| Compound | System | Method | Remark | Result |
|---|---|---|---|---|
| TMS-functionalized SiO₂(101) (α-cristobalite, 2.4 OTMS and 2.4 OH per nm²) | band of the rock of CH3 bonded to Si (mixed with the motion of the slab's own bonds; 4 modes per cell) at the reacting site before the step O-H* + SiMe3(NMe2) → O-SiMe3* + HNMe2, 1.6 nm² supercell | rev-vdW-DF2 | not checked against measurements; one of several forms of this termination; less sure, as it couples to atoms that were held | infrared band strength per cell for out-of-plane polarisation 55 km/mol |
| clean Rh(111) | band of the scissor of NH2 bonded to two Rh (2 modes per cell) at the reacting site after the step N2H4 → NH2* + NH2* (N2H4 dissociates at its N-N bond), 1.0 nm² supercell | DFT (PBEsol) | not checked against measurements; the product may have lower forms | infrared band strength per cell for out-of-plane polarisation 58 km/mol |
| Si(100)-(2×1)-H phase with all dimers doubly occupied as H–Si–Si–H | band of the bend of CH bonded to two C and Si (mixed with the bend of CH bonded to two C; C-C stretch of CH bonded to two C; the 3rd highest in wavenumber of 3 such; one mode per cell) at the reacting site after the step Si-H* + CoCp2 → Si-C5H5* + CoH(C5H5), 1.2 nm² supercell | rev-vdW-DF2 | not checked against measurements; the product may have lower forms | infrared band strength per cell for out-of-plane polarisation 8.5 km/mol |
| (0001) surface of β-Si₃N₄ bearing 6.0 NH₂ and 6.0 NH per square nanometer | band of the skeletal bend at C bonded to three C and Hf (mixed with the skeletal bend at CH bonded to two C and Hf; the higher in wavenumber of 2 such; 3 modes per cell) at the reacting site after the step N-H* + Hf(MeCp)2Me(OMe) → N-Hf(MeCp)2(OMe)* + CH4, 1.5 nm² supercell | DFT (PBEsol) | not checked against measurements; the product may have lower forms | infrared band strength per cell for out-of-plane polarisation 2.6 km/mol |
| hydroxylated (001) surface of monoclinic HfO₂ with 7.6 bridging OH groups per nm² | band of the antisymmetric Mo-O stretch of O bonded to two Hf and Mo (mixed with the symmetric Hf-O stretch of O bonded to two Hf and Mo; the lower in wavenumber of 2 such; one mode per cell) at the reacting site after the step O-H* + O-MoO2Cl* → (O)2MoO2* + HCl (earlier: MoO2Cl2 binds at O-H and loses Cl as HCl), 1.1 nm² supercell | DFT (PBEsol) | not checked against measurements; the product may have lower forms; less sure, as it couples to atoms that were held; rough, from few k-points | IR band intensity per simulation cell (sum over both field directions parallel to the surface) 400 km/mol |
| amorphous InGaZnO₄ surface carrying 6.9 × 10¹⁴ OH/cm² | band of the O-H stretch of OH bonded to two Zn (mixed with the O-H stretch of OH bonded to Ga and In; one mode per cell) at the reacting site after the step O-H* + O-SiH3* → (O)2SiH2* + H2 (earlier: SiH3(NiPr2) binds at O-H and loses NiPr2 as HNiPr2), 1.2 nm² supercell | rev-vdW-DF2 | not checked against measurements; one small patch, and a learned potential made the glass; the product may have lower forms | infrared band strength per cell for out-of-plane polarisation 25 km/mol |
| clean Mo(110) | band of the symmetric Si-C stretch of CH3 bonded to Mo and Si (one mode per cell) at the reacting site before the step F* + SiMe3* → SiMe3F (earlier: SiMe3F dissociates at its bond to F), 1.1 nm² supercell | rev-vdW-DF2 | not checked against measurements | infrared band strength per cell for out-of-plane polarisation 3.0 km/mol |
| Ru(0001) with 0.25 ML of O in hcp hollows, (2×2) | band of the bend of CH bonded to two C and Pt (the 7th highest in wavenumber of 7 such; 2 modes per cell) at the reacting site after the step Pt(MeCp)Me3 → Pt(MeCp)Me2* + Me*, 1.0 nm² supercell | r2SCAN+rVV10 | not checked against measurements; the product may have lower forms | infrared band strength per cell for out-of-plane polarisation 8.1 km/mol |